With r2SCAN-L, we obtain for CuAgAl2C2O2Cl8 in P1 (remark: doubtful: it includes the strain energy of another functional's geometry) an energy relative to the composition-weighted average of CuAlCOCl<sub>4</sub> and AgAlCOCl<sub>4</sub> in their P-1 forms of 3.408 meV/atom.